First-principles data

With rev-vdW-DF2, we obtain for adsorbed CH3CHI on Mo(110) with preadsorbed CO at 10.7 per nm² (1.12 nm² cell) (remark: the layer rearranges into a higher form than its reference, and a lower one may exist; an adsorbed state may be short-lived) a d_min(C–Mo), adsorbate C to surface Mo of 2.25 Å, a d_min(I–Mo), adsorbate I to surface Mo of 2.72 Å, a length of the longest C-H bond within the adsorbed species of 1.10 Å, an internal C-C bond length of the adsorbate of 1.51 Å and an intramolecular C–I bond length of the adsorbed species of 2.26 Å.